With rev-vdW-DF2, we obtain for Sb2TeSe2 (C2/m) a binding energy of chains of 484 meV/Å and a free chain's energy above the lowest solid of 523 meV/Å.
With r2SCAN+rVV10, we obtain for Al₃Na₇O₈ (P-1, triclinic) a net moment of 0.00 μB/atom.
With r2SCAN+rVV10, we obtain for the (001) surface of Tl2ThTe3 (C2/m) a surface energy of 0.30 J/m2.
With HSE06, we obtain for In3GaO6 (R-3) an energy of formation of -1.69 eV/atom.
Calculations on Nb₃InO₉ (P2₁, monoclinic) with GW (G0W0@HSE06) yield a calculated band gap of 4.81 eV.
With r2SCAN, we obtain for Al₂Te₂Se (Imm2, orthorhombic) a volume of 30.6 Å³/atom.
With r2SCAN, we obtain for the (2 1 3) face of GaMnNi₂ (I4/mmm, tetragonal) a surface energy of 1.92 J/m2.
Calculations on PbHf₃C₂ (P6₃/mmc, hexagonal) with r2SCAN yield a shear modulus of 105 GPa and a Young's modulus of 259 GPa.
With r2SCAN+rVV10, we obtain for ordered ZnSe₀.₂S₀.₈ (P3m1, trigonal) a shear modulus of 33 GPa and a Young's modulus of 88 GPa.
With r2SCAN, we obtain for the (1 1 0) face of Au₃RhZr₂ (P4mm, tetragonal) a work function of 4.40 eV.
With r2SCAN+rVV10, we obtain for the (1 0 0) face of PdPS (palladium phosphide sulfide) (Pbcn, orthorhombic) an ionization energy of 5.89 eV.
With r2SCAN+rVV10, we obtain for the (1 0 0) face of MgGeAs₂ (magnesium germanium arsenide) (I-42d, tetragonal) a surface energy of 0.90 J/m2.